Calculated properties

- c-Si, substitutional rhenium impurity (ReSi), charge 0, spin 1/2, about D2d symmetry, nucleus: Si with 4 Si at 2.35 to 2.36 Å, 4.52 Å from the atom with the most spin, mean of 4 alike: r2SCAN on HSE06 geometries (remark: a mean over unlike nuclei or directions; the isotropic part lacks core polarization) isotropic ²⁹Si hyperfine coupling a 1.43 MHz, axial ²⁹Si hyperfine coupling b (A∥ = a + 2b) -0.18 MHz